* Si(110) with a monolayer of H (one on each outermost Si atom), etch step (*Si)(*SiH)Si(OH)2 + H2O(g) + NH3(g) → (*SiH)Si(OH)3 + *SiH + NH3(g) (H2O breaking the Si-Si back bond, with NH3 as the proton's relay; once the site has reacted with 1 H2O), simulation box with 1.25 nm² in-plane area: r2SCAN+rVV10 (remark: this method missed its lab check on barriers; the saddle covers only part of the step) activation barrier (from the adsorbed state) 0.52 eV, transition-state energy (relative to the separated reactants) -0.51 eV, reverse barrier (from the adsorbed products) 1.21 eV
* NH₂/NH-terminated β-Si₃N₄(0001) (6.0 and 6.0 nm⁻², respectively), reaction N-H* + AlBr3 → N-AlBr2* + HBr (first ligand exchange), simulation box cross-sectional area: 1.50 nm2: r2SCAN+rVV10 (remark: this method missed its lab check on barriers; a higher saddle may lie on the way; the saddle may be that of another motion) activation barrier (from the adsorbed state) 1.47 eV, transition-state energy (relative to the separated reactants) -0.91 eV, reverse barrier (from an intermediate) 0.37 eV, overall barrier (largest rise from any state to a later one, desorption included) 1.82 eV
* amorphous SiO₂ with a surface OH concentration of 4.1 per nm², reaction O-H* + O-Ni(acac)* → (O)2Ni* + Hacac (later ligand exchange; following O-H* + Ni(acac)2 → O-Ni(acac)* + Hacac; the grafted Ni is bonded to one O, one OH and one Si of the surface), slab model with a 1.45 nm² lateral cell: rev-vdW-DF2//r2SCAN+rVV10 (remark: r2SCAN+rVV10 missed its lab check on barriers; a second program differs on some of this step's energies; a spin crossing wasn't calculated; a structure isn't fully relaxed; one patch of a glass that a learned potential made) activation barrier 0.75 eV, reverse barrier (from the adsorbed products) 0.04 eV
* H-covered Si(110) surface, apart from the reacting sites, reaction I* + H* → HI(g) (recombinative desorption) at two top atoms that face each other across a trough (Si-I and Ge-H), slab model with a 1.25 nm² lateral cell: HSE06-D3(BJ)//r2SCAN+rVV10 (remark: r2SCAN+rVV10 missed its lab check on barriers; no saddle was found) activation barrier 3.06 eV
* fluorinated α-Al2O3(0001), with 10.2 F per nm², ligand transfer F* + HI → I* + HF, which hands I to a top Al atom (originally bonded to 2 O and 2 F), 1.37 nm² cell: ωB97M-V//r2SCAN+rVV10 (remark: r2SCAN+rVV10 missed its lab check on barriers; a lower path may exist; the starting site has a lower form) activation barrier (from the adsorbed state) 0.58 eV, transition-state energy (relative to the separated reactants) 0.24 eV, reverse barrier (from the adsorbed products) 0.18 eV
* Ge(100)-(2×1), with one SH and one H on each dimer, and every SH on the same side of the row, etch step (*Ge)2(*GeH)Ge(SH) + HCl(g) → (*Ge)(*GeH)GeCl(SH) + *GeH (HCl breaking the Ge-Ge back bond), at a site where one Ge atom starts bonded to S at 2.26, Ge at 2.45, Ge at 2.46, Ge at 2.50 Å, 1.28 nm² cell: ωB97M-V//r2SCAN+rVV10 (remark: r2SCAN+rVV10 missed its lab check on barriers; a lower path may exist) activation barrier (from the adsorbed state) 1.47 eV, transition-state energy (relative to the separated reactants) 1.24 eV, reverse barrier 0.82 eV, overall barrier (largest rise from any state to a later one) 1.47 eV
* GaAs (110) surface, OH:Ga = 1:1 and H:As = 1:1 in the top layer, OH on Ga and H on As, reaction O-H* + Hf(NMe2)4 → O-Hf(NMe2)3* + HNMe2 (first ligand exchange), slab model with a 1.35 nm² lateral cell: ωB97M-V//r2SCAN+rVV10 (remark: r2SCAN+rVV10 missed its lab check on barriers; a barrierless path may exist; a lower path may exist; a more strongly bound state lies off this path) activation barrier (from the adsorbed state) 0.05 eV
* clean (-111)-oriented slab of monoclinic HfO₂, etch step *HfBr + HBr(g) → *HfBr-Br + H (on 1 O), where Br is shared with Hf (HBr splitting its H-Br bond; once the site has reacted with 1 HBr), periodic surface cell, 1.31 nm² in area: r2SCAN+rVV10 (remark: not checked against measurements; the saddle may be that of another motion) activation barrier (from an intermediate) 0.36 eV, transition-state energy (relative to the separated reactants) -0.42 eV